Calculated properties

Formula	Symmetry	Theory	Remark	Energy of mixing from CsMgAuS2 and CsMgAuSe2 in the Cmme structure [meV/atom]
ordered CsMgAuSe0.5S1.5	Cm, No. 8	LDA	doubtful: it includes the strain energy of another functional's geometry	1.685
ordered CsMgAuSe1.5S0.5	Cm, No. 8	HSE06	doubtful: it includes the strain energy of another functional's geometry	1.285